At the HSE06 level, a Mg_Al center in theta-aluminum(III) oxide (charge 0, spin 1/2, on the Al site with 6 O at a mean 1.93 Å, about C1 symmetry, nucleus: Al with 4 O at 1.73 to 1.83 Å, 1.83 Å from the atom with the most spin) (remark: HSE06, which gave the structure, may spread the hole too far) shows an aluminum-27 nuclear quadrupole coupling eQV_zz/h of 10.3 MHz, a η_EFG of 0.38, a local spin population from Voronoi analysis of -0.004 electrons, an integrated s spin density inside the atomic PAW sphere of -0.003 electrons, a l = 1 component of the spin population in the atom's PAW sphere of -0.005 electrons and a d contribution to the site's PAW-sphere spin magnetisation of 0.001 electrons.